Simulation summary

Task: estimate the HISS result for an O vacancy in the interfacial region between an amorphous Al₂O₃ film and the SnO(001) substrate (site in the amorphous Al₂O₃ film, 4.9 Å off interface 2, CN = 3 (Al)) (remark: one site in one model; shallow levels aren't counted; a lower structure may be missing).
Answer: stable charge state across the SnO band gap 2 e